bixbyite In2O3 (space group Ia-3), Mg on In's site next to a vacancy of O, charge +1, on the In site with 6 O at 2.13 to 2.23 Å, atom: In with 5 O at 2.09 to 2.15 Å, 2.4 Å from the defect by HSE06 ΔSCF on r²SCAN geometries (remark: such values missed their lab check, which had only other elements) -> ΔEB(In 3d) relative to the same site in the perfect lattice 0.88 eV, In 3d core-level binding energy shift relative to the average over In sites in the perfect crystal 0.83 eV
delafossite palladium cobaltate (space group R-3m), r2SCAN-relaxed structure by HSE06 + Boltzmann transport with a constant relaxation time (remark: the same calculation in r2SCAN missed its lab check on Hall coefficients for a constant mean free path; the mean Hall coefficient's sign depends on the scattering that is assumed; so anisotropic that a polycrystal's value can lie far from the mean; numerically unsure, as it hardly conducts in one direction) -> initial slope dρ_H/dB of the ordinary Hall resistivity for B ∥ a at 295 K (negative if electron-like) -0.138 ×10⁻¹⁰ m³/C, ordinary Hall resistivity per unit field ρH/B at 295 K for weak B along c (negative for electron-like conduction) -2.70 ×10⁻¹⁰ m³/C, direction-averaged initial slope dρ_H/dB of the ordinary Hall resistivity at 295 K (negative if electron-like) -0.993 ×10⁻¹⁰ m³/C
amorphous SiO2 after drying, with exposed, strained Si and a free OH coverage of 1.4 per nm², PH3 adsorbed, simulation cell cross-section 1.45 nm² by r²SCAN+rVV10 (remark: one patch of a glass that a learned potential made; the slab has a lower form) -> supercell dipole moment change due to adsorption, positive when the positive end points to the vacuum 0.73 e Å, ZPE correction to E_ads 0.09 eV, harmonic adsorption entropy at 250 °C and 1 bar -138 J/(mol K)
rhodium (space group Fm-3m), Ni_{Rh} by PBEsol (remark: this method missed its lab check) -> one third of the trace of the isotropic elastic dipole tensor, Tr(P)/3 (positive if the defect expands the lattice) -4.7 eV
the reaction TiI4* + SiCl3* → TiI3* + SiCl3I* on Si-terminated C49-TiSi2(021) (axes a < c < b) by optB88-vdW//rev-vdW-DF2 (remark: this method puts whole depositions too far uphill; the surface itself rearranges) -> reaction energy at infinite separation of the adsorbed species 0.88 eV
[AlMe2(OiPr)]2 adsorbed on hydroxylated α-Al2O3(0001), with 15.3 bridging OH per nm², coverage 0.73 per nm², intact by RPBE-D3//r²SCAN+rVV10 (remark: not checked against measurements) -> electronic adsorption energy ΔE_ads, exothermic negative -0.98 eV
isolated system of one neutral zirconium atom and one neutral ruthenium atom, lowest unrestricted SCF solution located by scalar-relativistic r²SCAN -> ⟨S^2⟩ at 1.3 Å separation 0.32, ⟨S^2⟩ at 1.4 Å separation 0.36, ⟨S^2⟩ at 1.5 Å separation 0.34, ⟨S^2⟩ at 1.6 Å separation 0.26, ⟨S^2⟩ at 1.8 Å separation 0.00, ⟨S^2⟩ at 2 Å separation 0.00
copper (space group Fm-3m), isolated 1.86 nm thick (111) slab, slab of 9 atomic layers, ordered N adlayer (9 atoms/nm²) on the top surface by r2SCAN (remark: the adsorbed layer is unstable against desorbing as molecules) -> N(EF) per atom of the conductor 0.316 states/(eV atom)
a parallel bilayer of H-MoTe2 in AbA BcB stacking, at -1% biaxial strain, sites lettered from the bottom, anions in capitals by rev-vdW-DF2 with spin-orbit coupling (remark: not checked against measurements) -> calculated energy gap 0.9 eV
amorphous gallium-zinc oxide (2:1 Ga:Zn), Ga atom (with a share of the trapped electrons; neighbours O at 1.88, 1.90 and 1.95 Å; nearest metal Ga at 2.40 Å; 2.98 Å from the defect) at an O vacancy holding one H (charge -1; as H on metal; the missing O was bonded to 3 Ga; nearest metals Ga at 1.9 Å, Ga at 1.9 Å, Ga at 2.3 Å, Zn at 3.2 Å and Ga at 3.3 Å) by r²SCAN ΔSCF (remark: not checked against measurements; a learned potential made the glass; metals trap two of the electrons, and in HSE06 such forms are almost never as stable as charge +1; without the cell's charged background, about 0.2 eV higher per unit of positive charge) -> EB(Ga 2p) − ⟨EB(Ga 2p, defect-free film)⟩ -0.58 eV
the reaction AlH3(N(CH3)3)* → AlH3* + N(CH3)3* on Al-terminated θ-CuAl2(001) precovered with 21.9 Cu per nm², 1.46 nm² cell by harmonic transition-state theory on RPBE//rev-vdW-DF2 (remark: the surface itself rearranges; the layer rearranges into a lower form than its reference; an adsorbed state may be short-lived; it may split as it lands; the layer has a lower arrangement that the search missed; the barrier may be far too high, as the path may not begin at the reactant's lowest pose; counts from the reactant's rearranged layer; the top may be too high, as its layer is in a higher form than the reactant's; the layer is metastable; may be too fast, as any rise to the separated fragments isn't counted) -> log10 k_fwd (s⁻¹) at 200 °C -3.1, log10 k_fwd (s⁻¹) at 300 °C -0.1, log10 k_fwd (s⁻¹) at 400 °C 2.0
GeH2(OH)-SGeH3 + Br2 reaction in water (Ge–S bond oxidation, cluster model of GeS2), 1 M etchant, +3 explicit H2O, multi-step oxidation by PBE0-D3(BJ)/SMD//B3LYP-D4 (remark: this method missed its lab check; the vibrations don't confirm a saddle) -> Gibbs energy of the second transition state relative to the separated reactants (Ge-O forms and Ge-S breaks, 25 °C) 5.6 kJ/mol
CsCl-type NiAl(110) / about 10 Å of melt-quenched Ta3SiN2 / CsCl-type NiAl(110) junction, minimum-energy sample out of 3 small ones, bottom layer first, close-packed directions ∥ by LAK + Landauer transport (remark: the same calculation in r2SCAN missed its lab check on sharp joins of pure metals; a learned potential made the glass) -> AR 3.34 fΩ m², mean electron reflection probability 77.4 %, Landauer conductance per unit area 0.2314 ×10¹⁵ S/m²
H-terminated Si(110) (one H per surface Si atom), etch step (*Si)(*SiH)2SiH + HF(g) + H2O(g) → (*Si)(*SiH)SiHF + *SiH2 + H2O(g) (HF breaking the Si-Si chain bond, with H2O as the proton's relay), supercell cross-section 1.25 nm² by r²SCAN+rVV10 -> change in outward dipole moment per cell from the initial surface to the transition state 0.09 e Å, Hirshfeld partial charge on the reacting fluorine in the transition state -0.22 e, Hirshfeld partial charge on the reacting oxygen in the transition state -0.15 e, change in outward dipole moment per cell after the reaction step and removal of any gaseous product, relative to the surface before the step -0.08 e Å
amorphous oxide with a metal composition of In:Ga:Zn = 5:1:3, Zn atom (bonded to 4 O; 3.02 Å from the defect) at interstitial H (charge -1; as a hydroxyl; nearest metals Ga at 2.4 Å, Ga at 2.5 Å, In at 2.6 Å, Zn at 3.0 Å and In at 3.1 Å) by r2SCAN (remark: not checked against measurements; a learned potential made the glass; it may ionize in a larger cell; metals trap two of the electrons, and in HSE06 such forms are almost never as stable as charge +1; includes a lasting rearrangement of the glass; without the cell's charged background, about 0.2 eV higher per unit of positive charge; with the core hole its sign may differ) -> initial-state chemical shift of the Zn 1s binding energy from its mean in the defect-free film -0.22 eV, initial-state contribution to the Zn 1s binding energy shift, referenced to the same atom with no defect present -0.11 eV
Σ51 (1 1 10)[1-10] symmetric tilt grain boundary in bcc Mo by r2SCAN -> maximum interstitial hole radius (hole center to nearest nucleus) 2.22 angstrom